Computed values

Formula, Space group, System, Method, Remark, Result
second intermediate species in Si–N bond rupture via HF attack on Si(NH2)2(OH)-NHSiH3 (a molecular model of silicon nitride) in water, -, "4 further explicit waters, etchant at 1 mol/L, associative path; at this point: adduct", B3LYP-D4/C-PCM, -, distance between the central Si and the leaving N 1.994 Å; Si–F bond distance (new bond) 1.651 Å; angle θ between the newly formed bond and the bond to the leaving group (LG) 87 deg
saddle-point geometry for F migrating into the Si-terminated tetragonal MoSi2(112) surface, -, "F coverage 9.7 nm⁻² (8 per cell), least strongly bound atom between its lowest-energy surface and subsurface (depth ≤ 2.15 Å) sites, others stay on the surface", rev-vdW-DF2, "a whole plane shifted sideways, so it may depend on the slab's size", vertical position of F above the clean surface's outermost atoms -2.31 Å; shortest F–Si distance 1.79 Å; shortest F–Mo distance 2.09 Å; minimum separation between this F and the remaining F adatoms 3.90 Å; F Bader charge -0.94 e
"SiH2I2 adsorbate on RhSi(011) in the MnP structure type (axis setting b < a < c), Si-terminated and precovered with 8.2 I atoms per nm²", -, in-plane cell area 1.58 nm², optB88-vdW//rev-vdW-DF2, the same calculation in rev-vdW-DF2 missed its lab check on clean surfaces; an adsorbed state may be short-lived; it may split as it lands; it binds differently on the clean surface, adsorption energy relative to that on the clean surface (positive = destabilized) 0.16 eV
layered hexagonal (held flat) ZnO with Li on 4.17% of the cation sites and Y on 4.17% of the cation sites, -, "stress-free, one quasi-random Zn44Li2Y2O48 cell", HSE06 on r2SCAN+rVV10 geometries, this method missed its lab check, calculated E_gap (counting any defect levels) 2.70 eV
"encounter complex of Ni(acac)2 and CH3CH(CH3)OH prior to gas-phase protonolysis of an acac ligand, forming Ni(CH3CH(CH3)O)(acac) + Hacac", -, "triplet; Hacac: acetylacetone (enol), acac: acetylacetonate", ωB97X-V, -, H-O bond distance (bond that forms during the reaction) 2.04 Å; Mayer bond order of the H–O bond formed in the reaction 0.03
SiTi, Pnma, Rh_Ti, PBEsol on r2SCAN geometries, not checked against measurements, "defect formation energy of dissolved Rh, chemical potentials fixed by bulk Rh and bulk Ti 1.36 eV"
fluorinated (-111) surface of monoclinic HfO2 with 18.3 fluorine atoms per square nanometer, -, "recoil ejection of HfF from the surface, kick along the outward surface normal applied to HfF as a unit, bridging ligands included, 3 Hf-O, 3 Hf-F and 1 F-Hf surface bonds, Hf 2.23 Å beneath the topmost atom, 1.31 nm² supercell, T = 0 K", r2SCAN+rVV10 on r2SCAN geometries, not checked against measurements, energy cost of removing a neutral HfF group with both fragment and surface held rigid 19.74 eV
"Ge(111), each top Ge atom capped by one Cl, after adsorption of 1.6 Cl nm⁻²", -, "reaction HCl(g) → Cl(surface) + 1/2 H2(g), surface area of 1.25 nm² per cell", r2SCAN+rVV10, "this method missed its lab check on metals; a rebuilt layer, which a real surface needn't reach", mean energy of reaction for building up this coverage from zero 0.38 eV
Ga-Zn-O in the amorphous phase (Ga:Zn at. ratio 2:1), -, "O atom (neighbours Ga at 1.85 Å (which has 4 O), Ga at 1.87 Å (5 O), Zn at 1.98 Å (4 O); 3.85 Å from the defect) at interstitial H (charge -1; as H on metal; nearest metals Ga at 1.6 Å, Ga at 2.0 Å, Ga at 2.5 Å, Ga at 3.1 Å and Zn at 3.4 Å)", r2SCAN ΔSCF, "not checked against measurements; a learned potential made the glass; usually not the lowest form at this charge; without the cell's charged background, about 0.2 eV higher per unit of positive charge", O 1s XPS binding energy shift vs. the mean over O atoms in the defect-free film -0.34 eV
N vacancy near the interface of SiO2 on Si3N4 (model 2), -, "layer: amorphous Si3N4, distance from interface 2: 2.2 Å, bonded atoms: 3 Si", r2SCAN meta-GGA, one site in one model; a metastable level in HSE06; the glass itself may hold the carrier; the defect moves or rebonds away from this site; the same calculation in HSE06 missed its lab check, "E_t − E_v (-2/-3), a-Si3N4 3.48 eV"
2H-MoS2, -, Co_Mo, HSE06 hybrid DFT, this method missed its lab check on levels, zero-phonon energy for electron capture at a centre of charge 0 0.98 eV; E_rel (e⁻ capture at q = 0) 0.02 eV; emission peak energy for radiative electron capture in charge state 0 0.96 eV; emission FWHM at room temperature for electron capture in charge state 0 0.07 eV
reaction HN(CH3)2* → N(CH3)2* + H* on Al-terminated γ-TiAl(110) precovered with 8.8 C per nm², -, in-plane cell area 1.37 nm², optB88-vdW//rev-vdW-DF2, the same calculation in rev-vdW-DF2 missed its lab check on clean surfaces' barriers; the surface itself rearranges; the layer rearranges into a lower form than its reference; the layer has a lower arrangement that the search missed; counts from the reactant's rearranged layer; may include a further rebuilding of the surface; the layer is metastable, activation energy from the adsorbed reactant 0.41 eV